Crystal; Case; Functional; Remark; Mean E_ads per F from HF(g) with release of ½ H₂(g), negative for exothermic adsorption [eV]
a layer of atomic F on the Si-terminated PtSi(011) surface; axes b < a < c, 5.1 F atoms/nm²; RPBE on rescaled rev-vdW-DF2 geometries; the same calculation in rev-vdW-DF2 missed its lab check on pure metals; -1.66
a layer of atomic F on the Ni/Si-terminated NiSi(010) surface; axes b < a < c, 10.4 F atoms/nm²; BEEF-vdW on rescaled rev-vdW-DF2 geometries; "the same calculation in rev-vdW-DF2 missed its lab check on pure metals; metastable, as a structure with a displaced host atom lies lower"; -1.19
layer of atomic F on the Ni-terminated δ-Ni2Si(100) surface; b < a < c, 5.7 × 10¹⁴ cm⁻² F; RPBE on rescaled rev-vdW-DF2 geometries; "the same calculation in rev-vdW-DF2 missed its lab check on pure metals; the clean slab may be magnetic"; -0.57